formula  symmetry  system  functional  remark  result
rhombohedral Ag6AsPS6  R3  -  DFT-PBEsol  -  formation energy -0.1 eV/atom
monoclinic ordered SnS1.5Se0.5  Cm  2D slab, 1L  rev-vdW-DF2  doubtful  electron effective mass 0.36 m_e
rhombohedral RuPtAl4  R-3m  Hg_Al defect (4-fold site), on 1 of 16 sublattice sites  DFT (LDA)  doubtful: it includes the strain energy of another functional's geometry  substitution energy 1.2 eV
trigonal Hf2N  P-3m1  (10-10)-oriented surface, slab thickness = 16.7 Å  r2SCAN+SOC  -  density of states within about 0.2 eV of the Fermi level 0.795 states/eV per atom